With DD-PBE0 on HSE06 geometries, we obtain for an interstitial nickel atom in monoclinic hafnia (charge -1, spin 1/2, about C1 symmetry, nucleus: Hf with 7 O at 2.06 to 2.32 Å and 1 Ni at 2.56 Å, 2.56 Å from the atom with the most spin) (remark: hardly checked against measurements for such a metal; this charge is never the stable one; the orbital term is left out, and may be large; the isotropic part lacks core polarization) a ¹⁷⁷Hf Fermi contact hyperfine interaction of 17.8 MHz and an axial part (A∥ − A_iso)/2 of the ¹⁷⁷Hf hyperfine tensor of 4.07 MHz. Calculations on a Zn atom (bonded to 4 O; 3.72 Å from the defect) at interstitial H (charge +1; as a hydroxyl; nearest metals Zn at 2.3 Å, Ga at 2.4 Å, Zn at 2.8 Å, In at 3.0 Å and Ga at 3.1 Å) in amorphous InGaZnO4 with DFT-r2SCAN (remark: not checked against measurements; a learned potential made the glass; the structure isn't a minimum in HSE06; includes a lasting rearrangement of the glass; without the cell's charged background, about 0.2 eV higher per unit of positive charge; with the core hole its sign may differ) yield an initial-state ΔBE(Zn 1s) vs. the Zn mean in the defect-free film of 0.11 eV and an initial-state ΔBE(Zn 1s) vs. the same atom without the defect of 0.08 eV. Calculations on MoO2(CH3)Cl* + H* → MoO2Cl* + CH4* on Mo(110) with harmonic transition-state theory on rev-vdW-DF2 (remark: this method missed its lab check on barriers; the saddle is only one stage's, and another may be higher; DFT didn't follow the whole path) yield a log10 of the forward rate coefficient in s⁻¹ per surface site at 200 °C, for unit coverages of the reactants of 3.2, a log10 of the forward rate coefficient in s⁻¹ per surface site at 300 °C, for unit coverages of the reactants of 5.0, a log10 of the forward rate coefficient in s⁻¹ per surface site at 400 °C, for unit coverages of the reactants of 6.4 and a log10(k_rev/s⁻¹) at 300 °C, per site at unit coverages of 5.9. Calculations on the reaction PH3 → PH2* + H* on p(2×2) asymmetric-dimer structure of clean Si(100) (1.18 nm² periodic slab, gas held at 10 Pa) with transition-state theory on rev-vdW-DF2//r2SCAN+rVV10 (remark: this method missed its lab check on sticking probabilities; a lower path may exist) yield an Arrhenius activation energy for reaction from the adsorbed state (250 °C) of 0.30 eV, a log10(k/s⁻¹) from the adsorbed state at 250 °C of 9.4, a log10 of the backward rate constant (s⁻¹) at 250 °C of 2.4 and a log10(r_fwd / s⁻¹) per site at 250 °C, reverse reaction neglected of 4.6.